{"compound": "SnPb4STe4", "space_group": "R-3m", "system": "under biaxial strain of +2% in the (10-10) plane", "method": "HSE06", "calculated lowest direct bandgap [eV]": 0.823, "energy relative to the unstrained structure [meV/atom]": 5.812, "average in-plane stress (σ_xx + σ_yy)/2 (tensile > 0) [GPa]": 1.420}
{"compound": "SnBaLi2Te2Se2", "space_group": "Fmm2", "method": "N12-SX", "calculated band gap E_g [eV]": 1.83}